Calculated properties

Within HSE06, Ca<sub>2</sub>AgSbO<sub>6</sub> (#11) is found to have a computed band gap of 1.75 eV.
Ti<sub>2</sub>Ni<sub>9</sub>Si (#123) was studied in r2SCAN, where its computed band gap equals 0.00 eV.
Within HSE06, C<sub>9</sub>H<sub>10</sub>N<sub>4</sub>O<sub>2</sub>S (#2) is found to have a computed band gap of 3.86 eV.
Hf<sub>2</sub>Co<sub>2</sub>Pt (#127) was studied in r2SCAN, where its computed band gap equals 0.00 eV.
MgPtSc<sub>2</sub>O<sub>6</sub> (#148) was studied in HSE06, where its computed band gap equals 3.97 eV.
NbMoS3 (P21/m) was studied in HSE06, where its computed band gap equals 0.00 eV.
Within HSE06, hollandite-type RbCr<sub>4</sub>O<sub>8</sub> is found to have a computed band gap of 0.10 eV.
Within HSE06, TlBeMnTe3 (Cmcm) is found to have a computed band gap of 0.00 eV.
C<sub>4</sub>H<sub>3</sub>ClO<sub>4</sub> (#14) was studied in HSE06, where its computed band gap equals 4.82 eV.
Within r2SCAN, Rb<sub>3</sub>NaCd<sub>2</sub>F<sub>9</sub> (#164) is found to have a computed band gap of 0.00 eV.
Within r2SCAN+rVV10, LaZnInSe<sub>3</sub> (#62) is found to have a computed band gap of 1.28 eV.
Y2CoF8 (C2/m) was studied in HSE06, where its computed band gap equals 5.01 eV.
Within r2SCAN, TlFePuO<sub>6</sub> (#163) is found to have a computed band gap of 0.55 eV.
PdAsTe4 (P2/m) was studied in r2SCAN+rVV10, where its computed band gap equals 0.00 eV.
Within HSE06, Ag<sub>2</sub>P<sub>2</sub>O<sub>7</sub> (#15) is found to have a computed band gap of 2.05 eV.
Within r2SCAN, W<sub>2</sub>Ni<sub>3</sub>Pt<sub>4</sub> (#12) is found to have a computed band gap of 0.00 eV.
Within HSE06, Ta3SCl7 (Cm) is found to have a computed band gap of 1.73 eV.
Ba<sub>2</sub>InNpO<sub>6</sub> (#225) was studied in HSE06, where its computed band gap equals 2.92 eV.
WAlB<sub>4</sub> (#71) was studied in r2SCAN, where its computed band gap equals 0.00 eV.
Within HSE06, layered antiperovskite Li7O2Br3 (I4/mmm) is found to have a computed band gap of 5.93 eV.
Within HSE06, Sc<sub>4</sub>SiTeSe<sub>2</sub> (#10) is found to have a computed band gap of 0.00 eV.
CoAsO<sub>4</sub> (#74) was studied in HSE06, where its computed band gap equals 4.19 eV.
Measurements on ZrGe (Pnma) find a band gap of 0 eV (metallic, no gap). ZrGe (zirconium monogermanide) (#63) was studied in HSE06, where its computed band gap equals 0.00 eV.
RbOsTeO<sub>6</sub> (#149) was studied in HSE06, where its computed band gap equals 2.03 eV.